Ti3SiC2 (P63/mmc), Pd migration by the interstitial mechanism / r2SCAN meta-GGA / Bader charge of Pd (at the transition state) -1.41 e / magnetic moment of Pd (at the transition state) 0 μB / relaxation volume (at the transition state) 13.9 Å³ / shortest Pd-Si distance (at the transition state) 2.24 Å / shortest Pd-Ti distance (at the transition state) 2.47 Å